Formula; Symmetry; Case; Method; Remark; Electron effective mass [electron masses]
NaAuSe; Cmme; -; N12; -; 0.33
orthorhombic Ta2MoO8; Cmm2; +4.5% [010]/[001] shear strain; SCAN; doubtful: the cells may differ in a second way, such as a distortion that only some of them made, so their differences needn't come from the stated change; 1.79
cubic C12O12Ru4S4; I-43m; at 3 GPa; GLLB-SC; -; 3.57
TiSn3O8; Immm; +2% biaxial strain in the (001) plane; HSE; -; 0.38
K2NiF4-type calcium orthogermanate; -; (001) in-plane biaxial strain of -1.5%; GGA-PBEsol; -; 0.44
NiHgF6; R-3; -; r²SCAN; doubtful; 4.41
triclinic PbBiAsO5; P-1; -; LMBJ; -; 0.78
monoclinic Ca2GeSe4; P21/m; -; r²SCAN; doubtful; 0.69
rhombohedral CuLuTe2; R-3m; -; vdW-DF-cx; doubtful: the gap is so narrow that the bands may be inverted; 0.22
WSe2; P-6m2; +3% biaxial strain in the (0001) plane; HSE06+D3; -; 0.39
Pb4O2TeSe; Amm2; -; GGA-PBEsol; doubtful: the gap is so narrow that the bands may be inverted; 0.39
tetragonal AgAuZnSiS4; I-4; (001) in-plane biaxial strain of +1%; r²SCAN; -; 0.20
monoclinic SnGeSi4N8; Pm; -1% [100] uniaxial strain; GFN1-xTB (tight binding); -; 1.55
tetragonal Rb4HfSe4; I-42m; -; r²SCAN; -; 0.57
thiourea phase V (CH4N2S); -; at 6 GPa; vdW-DF; -; 1.24
monoclinic Ba2Bi2O5; P21/c; -; N12; -; 0.63
rhombohedral C3H12AlN; R3m; at 3 GPa; r²SCAN+D3(BJ); doubtful; 1.82
triclinic C7H5NO5; P-1; (001) in-plane biaxial strain of +1.5%; rVV10; doubtful; 3.48
Sr6TeS4Se; C2/m; at 0.5 GPa; SCAN+rVV10; doubtful; 0.40
orthorhombic PZT 50/50 (Pb2ZrTiO6); Pmm2; -; DFT-LDA; doubtful; 1.02
trigonal PbMgSnS3; P3m1; -; MS0; -; 0.32
BeMnTe2; I-42d; -; TASK; not the ground state; 1.63
tetragonal Y2SeO6; I-42m; (110) in-plane biaxial strain of -2%; AM05; -; 0.78
α-UCdO4; -; -; revTPSS; doubtful; 3.78